formula  space group  theory  modulus of rigidity (G) [GPa]  Young's modulus [GPa]  observed
CsAgCuVTe$_4$  Pna2$_1$, no. 33  r²SCAN+rVV10  10  25  -
Sc$_2$Fe  P$\bar{1}$, no. 2  DFT (r2SCAN)  29  76  -
CuTaO$_3$  R$\bar{3}$c, no. 167  r²SCAN+U  86  228  -
Mn$_3$Al$_2$Si$_4$  I4/mmm, no. 139  r²SCAN+rVV10  154  365  -
BaAg$_4$Cd  P6/mmm, no. 191  DFT-PBEsol  14  39  -
Si$_3$O$_6$S  Cmm2, no. 35  r²SCAN+rVV10  27  61  -
NaCr(SeO3)2  P3  r²SCAN+U  35  83  -
Cu2HgSiTe4  Pmn21  r²SCAN+rVV10  24  63  -
Y$_2$PSe  P4/mmm, no. 123  r²SCAN+rVV10  61  149  -
galena (lead sulphide)  -  r²SCAN+rVV10  33  84  shear modulus = 31.9 GPa (galena, 298 K, isotropic average), Young's modulus = 68.95 GPa (polycrystal, resonant ultrasound spectroscopy)
breyite (calcium metasilicate)  -  DFT (r2SCAN)  43  110  -
Cu$_3$AlTe$_4$  Pmn2$_1$, no. 31  DFT (r2SCAN)  15  42  -